Computed values

Q: What does r2SCAN with HSE06 band edges give for interstitial O in CuNbO3 in C2/m (remark: further charges may be stable)?
A: The (-1/-2) defect level above the top of the valence band is 1.01 eV and the (-1/-2) defect level below the bottom of the conduction band is 1.20 eV.

Q: What does r2SCAN with HSE06 band edges give for the hydrogen interstitial in CsLiCN2 in P2/c?
A: The (+1/-1) defect level above the top of the valence band is 2.23 eV and the (+1/-1) defect level below the bottom of the conduction band is 1.78 eV.